First-principles data

compound & space group & case & functional & remark & result \\
\hline
clean anatase TiO2(101) & - & C atom (bonded to H and 2 C; one of 4 alike) of intact adsorbed benzotriazole, surface coverage 0.86 nm⁻² & HSE06 ΔSCF on r2SCAN+rVV10 geometries & its lab check passed, but had no case like this & core-level C 1s binding energy (from the vacuum level of the adsorbate-free surface, calibrated to one measured line) 290.55 eV \\
antiferrodistortive SrTiO3 & - & titanium-site palladium, q = 0 & r2SCAN & such values missed their lab check & initial-state O 1s binding-energy shift from the perfect crystal (mean over 6 atoms 2.0 Å from the defect's centre) 0.46 eV; initial-state O 1s binding-energy shift from the perfect crystal (one atom 4.5 Å from the defect's centre) 0.05 eV \\
monoclinic Ga2O3 & - & calcium–hydrogen complex (Ca_Ga–H_i), most stable geometry for each charge state & HSEsol & not checked against measurements & relaxation volume (charge +1, Fermi level at the valence band top) 10.9 Å³; relaxation volume (charge +1, Fermi level at the conduction band bottom) 18.0 Å³ \\
W(100) + 2.5 F/nm² (adsorbed on the bare surface) & - & reaction 1/2 F2(g) → F(surface), 0.80 nm^2 surface supercell & r2SCAN+rVV10 & this method missed its lab check; r2SCAN+rVV10's magnetism here may be an artefact & mean reaction energy (from zero up to this coverage) -4.78 eV; mean reaction energy (from 1.2 per nm² up to this coverage) -4.86 eV \\
(0001) surface of titanium carrying 3.4 I per nm² on the terrace & - & etch step *TiI2 + *I → TiI3(g) (the Ti is an adatom, and takes I from the terrace), 1.19 nm^2 surface supercell & r2SCAN+rVV10 & not checked against measurements; r2SCAN+rVV10's magnetism here may be an artefact; the product is barely a minimum; the saddle may be that of another motion & reverse barrier (from the adsorbed products) 0.01 eV \\
pristine Al(111) & - & Cu atom (in C5H7CuO2; bonded to O, and to 3 Al of the surface) of the adsorbed product of the step Cu(acac)2 → Cu(acac)* + acac*, surface coverage 0.91 nm⁻² & PBEsol ΔSCF on r2SCAN+rVV10 geometries & not checked against measurements; the product may have lower forms; less sure for a transition metal in a compound & core-level Cu 2p3/2 binding-energy shift (relative to Cu bonded to 2 O and 2 C in gaseous Cu(hfac)(vtms), after adding the adsorbate-free surface's work function) -2.61 eV \\
theta-Al2O3 & C2/m & hafnium–nitrogen complex (Hf_Al–N_O), charge: -1 e, spin: 1/2, sites: Al (CN 6, avg. Al–O 1.93 Å) and O (CN 4, avg. O–Al 1.93 Å), point group: ~Cs & DD-PBE0 on HSE06 geometries & - & net spin on all the Al atoms 0.27 electrons; net spin on all the Hf atoms 0.37 electrons; net spin on all the N atoms 0.00 electrons; net spin on all the O atoms 0.35 electrons \\
breaking of the silicon-silicon bond in SiH(SiH3)2-SiH3 (a molecular model of silicon) by the HF2⁻ ion in water & - & microsolvated by 6 extra waters, 1 mol/L etchant, associative route & ωB97M-V/SMD//B3LYP-D4 & this method missed its lab check; the change with temperature is unreliable; rough, as its top isn't a saddle & Gibbs energy barrier at 80 °C (largest rise from the reactants or any minimum reached first) 132.1 kJ/mol; log10 of the Eyring rate per bond in s⁻¹ (80 °C, 1 mol/L of etchant) -6.7 \\
AlH2(Me-amd)* on Al–Ni-terminated NiAl(110) & - & Me-amd: N,N'-dimethylacetamidinate & detailed balance with unit sticking on r2SCAN+rVV10//rev-vdW-DF2 & the same calculation in rev-vdW-DF2 missed its lab check on binding energies & log10 of the desorption rate constant in s⁻¹ (400 °C) -2.0 \\
oxidative attack by aqueous H2O2 on the Ge–H bond of the Ge model cluster GeH(GeH3)(OH)-H & - & 3 more waters included explicitly, 1 mol dm⁻³ etchant, oxidation proceeds stepwise & r2SCAN-D4/SMD//B3LYP-D4 & this method missed its lab check; ωB97M-V's barriers for Ge and SiGe are far above those from measured etch rates & Gibbs energy barrier at 25 °C (largest rise from the reactants or any minimum reached first) 115.2 kJ/mol; log10 of the Eyring rate per bond in s⁻¹ (25 °C, 1 mol/L of etchant) -7.4 \\
MgZnSe2 & P-4m2 & interstitial N, an ordered alloy, with the pure elements as reservoirs & rev-vdW-DF2 with HSE06 band edges & a lower state may be missing; not checked against measurements & formation energy with Fermi level in mid gap 3.06 eV; most stable charge with Fermi level in mid gap -1 e \\
an O vacancy with added N near the interface of amorphous HfO2 on amorphous In2O3 & - & 2.0 Å into the amorphous HfO2 from interface 1 & HISS & one site in one model; a lower state of another sort isn't counted; a lower structure may be missing; includes a wider rearrangement of the stack; not checked against measurements & binding energy (positive if bound) relative to a free N atom (charge +2 before and after) 2.67 eV \\
monoclinic HfO2 & P21/c & aluminum–tungsten complex (Al_Hf–W_Hf), charge +1, atom: Al with 6 O at 1.85 to 2.16 Å, part of the defect & r2SCAN ΔSCF & such values missed their lab check, which had only other elements & core-level Al 2p binding-energy shift (relative to Al on Hf's site at charge -1) 0.28 eV; initial-state part of the Al 2p shift (relative to Al on Hf's site at charge -1) 0.28 eV; final-state (screening) part of the Al 2p shift (relative to Al on Hf's site at charge -1) 0.00 eV \\
H-covered (000-1) surface of AlN & - & reaction Mg(C5H5)2(g) + H* → MgC5H5* + C5H6(g) (exchange with a surface group; the molecule's C atom bonds to the surface group's H atom, and the rest of the molecule stays on the surface) at a surface N atom, 75% H coverage of the top-layer atoms, lateral cell area 1.00 nm² & rev-vdW-DF2//r2SCAN+rVV10 & not checked against measurements; crowded by its periodic images & activation barrier (from the adsorbed state) 1.26 eV; transition-state energy (relative to the separated reactants) 0.36 eV; reverse barrier (from the adsorbed products) 1.01 eV \\
alpha-quartz GeO2 & P3121 & Hf on Ge's site next to Si on Ge's site, charge +1, spin 1/2, about C1 symmetry, nucleus: Si with 4 O at 1.59 to 1.69 Å, part of the defect, 1.69 Å from the atom with the most spin & PBEsol on HSE06 geometries & HSE06, which gave the structure, may spread the hole too far; the isotropic part lacks core polarization & isotropic ²⁹Si hyperfine coupling a 18.7 MHz; axial ²⁹Si hyperfine coupling b (A∥ = a + 2b) 0.21 MHz \\
amorphous In-Ga-Zn oxide (In:Ga:Zn = 1:3:2) & - & Ga atom (neighbours O at 1.82, 1.84, 1.87 and 1.89 Å; nearest metal Zn at 2.81 Å; 2.32 Å from the defect) at interstitial H (charge +1; as a hydroxyl; nearest metals Ga at 2.3 Å, Zn at 2.4 Å, Zn at 2.4 Å, Ga at 2.7 Å and Zn at 2.7 Å) & HSE06 on r2SCAN geometries & such values missed their lab check; a learned potential made the glass & quadrupole coupling C_Q of ⁷¹Ga -15.0 MHz; field-gradient asymmetry η 0.79 \\
cubic Y2O3 & - & silicon–vacancy complex (Si_Y–V_O), q = -3, 6-fold coordinated Y site, host Y–O bond lengths 2.25–2.33 Å & r2SCAN & - & Bader charge of Y (one atom 4.6 Å from the defect's centre) 2.19 e \\
Pd2Al3 & P-3m1 & free-standing 3 nm thick (10-10) film, 25 atomic layers, both faces Al-terminated, 300 K, current along [1-210], by projection on atomic spheres & r2SCAN & - & share of the ballistic conductance (layer 1 from the top, Al) 1.1 %; share of the ballistic conductance (layer 2 from the top, Al/Pd) 4.6 %; share of the ballistic conductance (layer 3 from the top, Al/Pd) 5.3 %; share of the ballistic conductance (layer 4 from the top, Al) 0.8 %; share of the ballistic conductance (layer 5 from the top, Al/Pd) 5.9 %; share of the ballistic conductance (layer 6 from the top, Al/Pd) 6.2 % \\
saddle point for O migration into the Ru(10-10) surface & - & 14.4 O nm⁻² adsorbed layer with 10 atoms per cell, most weakly bound atom, between its lowest-energy site at depth 0 to 2.15 Å and that at depth 2.15 to 4.3 Å, other atoms of the layer left on the surface & rev-vdW-DF2 & - & height of O above the clean surface's top atoms -2.86 Å; distance from O to the nearest Ru 1.88 Å; distance from O to the nearest other O of the layer 4.28 Å; Bader charge of O -0.94 e \\
(Be, Si)-codoped w-GaN with Be on 4.17% and Si on 4.17% of cation sites & - & 0 GPa, Ga44Be2Si2N48 quasirandom supercell, single configuration & r2SCAN+rVV10 & - & mean Born effective charge of N (perpendicular to c) -2.62 e; mean Born effective charge of N (along c) -2.75 e \\
α-cristobalite SiO2(101) with 4.9 single silanols per nm² & - & band of the O-H stretch of weakly hydrogen-bonded OH bonded to Hf and Si (one mode per cell) at the reacting site after the step Ga-O-H* + HfCl4 → Ga-O-HfCl3* + HCl (earlier: GaMe3 binds at O-H and loses Me as CH4, then H2O replaces the grafted group's Me with OH, releasing CH4 (twice)), 1.6 nm² cell & r2SCAN+rVV10 & not checked against measurements; the product may have lower forms & infrared intensity (per cell, field normal to the surface) 16 km/mol \\
wet-etch reaction in which HF in water breaks the Si-Si bond of silicon modeled as a SiH(SiH3)2-SiH3 cluster & - & microsolvated by 4 extra waters, 1 mol/L etchant, associative route & ωB97M-V/C-PCM//B3LYP-D4 & this method missed its lab check & Gibbs energy barrier at 25 °C (largest rise from the reactants or any minimum reached first) 128.5 kJ/mol; log10 of the Eyring rate per bond in s⁻¹ (25 °C, 1 mol/L of etchant) -9.7 \\
reaction HfCp(NH)Cl3* → Hf(HCl)CpNCl2* on Hf/N-terminated HfN(100) & - & - & r2SCAN+rVV10//rev-vdW-DF2 & this method puts whole depositions too far uphill; an adsorbate's ring lies on the surface, and has nearly left its metal & reaction energy (each species adsorbed separately) 2.71 eV \\
bond scission in adsorbed CH3CHCH yielding CH2CHCH* + H* on the Ni/Si termination of NiSi(010) (Miller indices for b < a < c) & - & - & rev-vdW-DF2 & this method missed its lab check & activation barrier from the adsorbed reactant 0.87 eV \\
amorphous-phase HfSiO4 & - & reaction Si-O + CH3OH → Si-OCH3 + H-O of one molecule with one Si-O bond, attack on Si with 4 O ligands, at one bond of length 1.62 Å selected for a low TS, leaving O attached to 1 Si and 2 Hf at 93° and 171° relative to the bond & r2SCAN on r2SCAN+rVV10 geometries & barely checked against measurements; a learned potential made the glass; other bonds change too; probably about 0.2 eV too low, to judge by coupled cluster on molecules; the search is unsure in glasses with a metal; the highest of 2 saddles; the attacked bond doesn't fully break; a higher saddle may lie on the way & transition-state energy (relative to the free gas and the empty glass) 1.04 eV \\
zincite (ZnO) & - & lithium–lithium complex (Li_Zn–Li_Zn), charge -1, spin 1/2, about C1 symmetry, nucleus: Zn with 4 O at 1.95 to 1.98 Å, 1.98 Å from the atom with the most spin & HSE06 & the isotropic part lacks core polarization & principal ⁶⁷Zn hyperfine value (smallest in size) -17.5 MHz; principal ⁶⁷Zn hyperfine value (middle in size) -18.7 MHz; principal ⁶⁷Zn hyperfine value (largest in size) -23.9 MHz \\
bilayer of ZrSSe (S-Zr-Se from the bottom) in AbC AbC stacking & - & bottom-up stacking notation, uppercase anions & rev-vdW-DF2 & not checked against measurements & electrostatic potential step (vacuum above minus below) -54.4 mV; interlayer shear mode of rigid layers 19.2 cm-1; interlayer breathing mode of rigid layers 36.9 cm-1 \\
cubic diamond (C) & - & aluminum–beryllium complex (Al_C–Be_C), charge 0, spin 1/2, about Cs symmetry, nucleus: C with 3 C at 1.50 to 1.53 Å and 1 Al at 1.87 Å, 2.78 Å from the atom with the most spin, mean of 2 alike & HSE06 & - & principal ¹³C hyperfine value (smallest in size) 11.6 MHz; principal ¹³C hyperfine value (middle in size) 12.0 MHz; principal ¹³C hyperfine value (largest in size) 40.3 MHz; core-polarization part of the isotropic ¹³C hyperfine coupling -10.3 MHz \\
gaseous SiMe3(NEtMe) & - & name: (ethylmethylamino)trimethylsilane & G0W0@ωB97X-D3(BJ)//ωB97X-D3(BJ) & not checked against measurements & binding energy of occupied level 14 (counted from the highest, with levels of like energy grouped) 21.6 eV; binding energy of occupied level 15 (counted from the highest, with levels of like energy grouped) 21.9 eV; binding energy of occupied level 16 (counted from the highest, with levels of like energy grouped) 22.9 eV; binding energy of occupied level 17 (counted from the highest, with levels of like energy grouped) 23.9 eV; binding energy of occupied level 18 (counted from the highest, with levels of like energy grouped) 27.5 eV \\
GaAl3P4 & P-43m & gallium-site rhenium, ordered alloy & HSE06 & - & zero phonon line (electron capture at charge +1) 1.44 eV; relaxation energy (electron capture at charge +1) 0.11 eV; emission peak if radiative (electron capture at charge +1) 1.33 eV; emission width at 300 K (electron capture at charge +1) 0.18 eV \\
gaseous Ru(C2H4)(CO) & - & name: carbonyl(ethylene)ruthenium & binary-encounter-Bethe (BEB) theory on G0W0 levels//ωB97X-D3(BJ) & not checked against measurements; a ground state's spin is unsure & total electron-impact ionization cross section at 8 eV 0.211 Å²; total electron-impact ionization cross section at 10 eV 1.17 Å²; total electron-impact ionization cross section at 12 eV 2.48 Å²; total electron-impact ionization cross section at 15 eV 4.48 Å²; total electron-impact ionization cross section at 20 eV 8.01 Å²; total electron-impact ionization cross section at 30 eV 12.7 Å² \\
monoclinic ZrO2 & - & zirconium-site osmium, charge 0, spin 1, about C1 symmetry, nucleus: O with 1 Os at 2.05 Å and 3 Zr at 2.18 to 2.33 Å, 2.05 Å from the atom with the most spin & DD-PBE0 on HSE06 geometries & - & isotropic ¹⁷O hyperfine coupling a -5.15 MHz; axial ¹⁷O hyperfine coupling b (A∥ = a + 2b) 3.81 MHz; quadrupole coupling eQVzz/h of ¹⁷O -2.73 MHz; net spin on the atom (in its Voronoi cell) 0.089 electrons \\